O vacancy with 2 added H atoms near the amorphous SiO2/amorphous InGaZnO4 interface, at a depth of 0.8 Å in amorphous InGaZnO4 from interface 1 | r2SCAN meta-GGA (remark: one site in one model; shallow levels aren't counted; the passivant doesn't stay bonded at the defect; includes a wider rearrangement of the stack; its depth differs with its charge) | stable charge state across the a-InGaZnO4 band gap 4 e
defect complex of an oxygen vacancy and an added fluorine atom near the a-Al2O3/a-InGaZnO4 heterointerface, at a depth of 1.5 Å in amorphous InGaZnO4 from interface 1 | r2SCAN meta-GGA (remark: one site in one model; shallow levels aren't counted) | stable charge state across the a-InGaZnO4 band gap 1 e